First-principles data

low-density amorphous structure of InGaZnO$_{4}$ at 4.75 grams per cubic centimetre, Zn atom (neighbours O at 1.88, 1.89, 1.96 and 2.26 Å; nearest metal Ga at 2.83 Å; 3.77 Å from the defect) at interstitial H (charge +1; as a hydroxyl; nearest metals Ga at 2.2 Å, Zn at 2.3 Å, Zn at 2.4 Å, In at 3.1 Å and Ga at 3.1 Å)
functional: r2SCAN meta-GGA
remark: not checked against measurements; a learned potential made the glass; includes a lasting rearrangement of the glass; without the cell's charged background, about 0.2 eV higher per unit of positive charge; with the core hole its sign may differ
initial-state Zn 1s binding-energy shift (relative to its element's mean in the defect-free film): 0.34 eV
initial-state Zn 1s binding-energy shift (relative to the same atom without the defect): -0.40 eV